Calculated properties

## diamond cubic Si (Fd-3m), C on Si's site next to Sb on Si's site, charge 0, spin 1/2, about C3v symmetry, nucleus: Si with 1 C at 1.94 Å and 3 Si at 2.36 to 2.41 Å, 1.94 Å from the atom with the most spin, mean of 3 alike
PBEsol on HSE06 geometries results
local spin population from Voronoi analysis: 0.014 electrons

## 4H-silicon carbide (No. 186), Al_Si–V_C, 4H polytype, charge -2, spin 1/2, on the hexagonal site of Si and the quasi-cubic site of C, about Cs symmetry, nucleus: C with 4 Si at 1.89 to 1.90 Å, 4.82 Å from the atom with the most spin, mean of 2 alike
r2SCAN on HSE06 geometries results
local spin population from Voronoi analysis: 0.002 electrons